Computed values

orthorhombic SrTiSi2 (space group Pmc2_1); PBE; K0 57 GPa
SmSI-type HfNCl, +2.4% biaxial strain in the (0001) plane; PBE+D3(BJ); lowest Γ-point phonon frequency excluding acoustic modes (imaginary reported as negative) 107.1 cm-1; average high-frequency dielectric constant 5.098
Ge3C (space group P-4m2); PET-OMat-S (machine-learned potential); cell volume per atom 17.4 Å^3/atom
monoclinic In5GaP2Sb4 (space group Cm), +2% biaxial strain in the (001) plane, other dimensions held; PBE; mean distance to the closest neighbouring atom 2.689 Å; minimum first-shell coordination distance d_min of In 2.599 Å; longest In bond length in the first coordination shell 2.943 Å
tetragonal La3Ti2N3O4 (space group I-4m2); LAK; directionally averaged hole effective mass (harmonic mean) 0.620 m₀
CoVSe4 (space group Cmmm); BLYP; DOS within ~0.2 eV of EF 1.139 states/eV per atom
spinel Ni3S4; PBEsol; cell parameter a 9.308 Å; density ρ 5.013 g cm⁻³; mean distance to the closest neighbouring atom 2.180 Å; vs lab value: a = 9.48 Å, density = 4.732 g/cm³ (spinel, from unit cell)
Ti3PtSi4 (space group Pm); PBEsol; cell parameter a 4.923 Å; lattice parameter b 3.716 Å; lattice parameter c 6.332 Å; density ρ 6.468 g cm⁻³; mean distance to the closest neighbouring atom 2.463 Å; lattice angle β of the conventional cell 91.64 °
trigonal Ti2MoN3 (space group P-3m1), at 4.5 GPa; PBEsol; cell volume per atom 9.3 Å^3/atom
trigonal Li2FeO2 (space group P-3m1); revTPSS; total magnetic moment per atom 0.80 μB/atom
monoclinic CrMoO6 (space group P2_1/m), -2.25% biaxial strain in the (001) plane; rev-vdW-DF2 (remark: doubtful); directionally averaged hole effective mass (harmonic mean) 1.728 m₀
rhombohedral AgNiAsCl (space group R3m), at 5 GPa; PBE+rVV10L; DOS within ~0.2 eV of EF 0.635 states/eV per atom; average band velocity magnitude at EF 2.880 10⁵ m/s
orthorhombic SiSe2 (space group Ibam), on the lattice of SiS2; HSE06@PBE; calculated band-gap energy 1.89 eV; vs lab value: unstrained SiSe2 (phase not stated): band gap = 2.4 eV
AlB4N5 (space group R3m), +2% biaxial strain in the (10-10) plane; PBEsol; calculated lowest direct bandgap 3.570 eV
monoclinic CdMnS2 (space group C2/m), +2% biaxial strain in the (001) plane; PBE; maximum local spin moment 4.257 μ_B; strain energy 5.832 meV/atom; avg. in-plane stress (+ = tension) 2.475 GPa
Pb2BiNbO6 (space group Pmm2); LDA; calculated band-gap energy 1.25 eV